Simulation summary

rev-vdW-DF2//r2SCAN+rVV10 run on amorphous HfO2 with 6.7 OH per nm², reaction MoO2Cl2 → MoO2Cl* + Cl* at a full inhibitor layer of bis(dimethylamino)dimethylsilane (bound by SiMe2(NMe2)2 + H* → SiC4H12N* + C2H7N; 1.7 per nm²), 1.19 nm² cell (remark: not checked against measurements; in the adsorbed product the ligand only bridges to the surface; one patch of a glass that a learned potential made) finished: reaction energy before product desorption, relative to the separated reactants = -1.21 eV